compound  symmetry  method  remark  result
Pd₂SrS₃  P4₁2₁2, tetragonal  r2SCAN  elastically unstable  C11 38.4 GPa; C12 60.0 GPa; C13 51.7 GPa; C33 137 GPa; C44 7.8 GPa; C66 3.9 GPa
Mg5Ag4Ga  P4/mmm  r2SCAN  -  colour parameter L* 92; redness (a*) -3; color parameter b* 1; C* value in CIELAB color space 3
C₁₃H₉CdNO₄  C2/c, monoclinic  r2SCAN+rVV10  -  ΔHf -0.32 eV per atom
Ag₃CsSeS  P3m1, trigonal  r2SCAN+rVV10 shifted to the HSE06 gap  -  long-wavelength limit of the optical refractive index n∞ 2.26; electronic part of the relative permittivity (εel) 5.09; refractive index at a wavelength of 589 nm 2.42; birefringence in the long-wavelength limit 0.079; refractive-index anisotropy at 589 nm 0.134; V-number 9.5
NaPuW2O8  I-4  r2SCAN shifted to the HSE06 gap  -  long-wavelength limit of the optical refractive index n∞ 1.99; electronic part of the relative permittivity (εel) 3.97; refractive index at a wavelength of 589 nm 2.04; birefringence in the long-wavelength limit 0.044; refractive-index anisotropy at 589 nm 0.048; V-number 29
Al₃Ag₄MgBa₂  P4̄m2, tetragonal  r2SCAN  -  worst-axis resistivity scaling figure of merit ρ0 × λ 21.7 ×10⁻¹⁶ Ω m²
Zr4Ir7Ga6  Im-3m  r2SCAN  -  NN Ir–Ga separation 2.52 Å; NN Zr–Ir separation 2.89 Å
C₃₄H₃₀O₈  P1̄, triclinic  r2SCAN+rVV10 shifted to the HSE06 gap  -  calculated absorption onset relative to the band gap 0.00 eV; direct-transition absorption onset at α = 10 × 10⁴ cm⁻¹ 2.90 eV; α_dir(589 nm) 0.00 per μm; ideal solar conversion efficiency of a 0.5 micron thick PV cell without phonon-assisted absorption 5.8 %
Sc3Ge2  R-3  r2SCAN  -  volume per atom 20.9 Å3/atom
Zn₄Pt₃Mn  I4/mmm, tetragonal  r2SCAN  -  spontaneous magnetization 0.39 T; spin polarization at the Fermi level -18 %
Sn₂Al₄Ac₃  C2/m, monoclinic  r2SCAN  -  Sn-site Vzz -6.93 ×10²¹ V/m²; Sn-site field-gradient asymmetry parameter 0.00
YAg₂KF₆  R3, rhombohedral  r2SCAN  -  average volume of potassium atoms by Bader partitioning 19.2 Å^3; average volume of silver atoms by Bader partitioning 21.9 Å^3; average volume of yttrium atoms by Bader partitioning 12.6 Å^3; average volume of fluorine atoms by Bader partitioning 16.3 Å^3
ScHfRhPd  F-43m  r2SCAN  -  occupation n_3d per Sc atom 1.7; centroid of the occupied Sc 3d PDOS (EF = 0) -2.74 eV; occupation n_5d per Hf atom 2.9; centroid of the occupied Hf 5d PDOS (EF = 0) -2.95 eV; occupation n_4d per Rh atom 8.4; centroid of the occupied Rh 4d PDOS (EF = 0) -3.08 eV
Al₂Hf₂Sc  P4/mbm, tetragonal  r2SCAN  -  λ_dip (reflectance) 420 nm; dip reflectivity R_dip 38 %
PdMnRbCl₆  Cm, monoclinic  HSE06  -  calculated band gap 1.37 eV
SnAl₃Pt₄Y₂  P4̄m2, tetragonal  r2SCAN  -  average volume of yttrium atoms by Bader partitioning 15.6 Å^3; average volume of platinum atoms by Bader partitioning 29.3 Å^3; average volume of aluminum atoms by Bader partitioning 7.0 Å^3; average volume of tin atoms by Bader partitioning 19.7 Å^3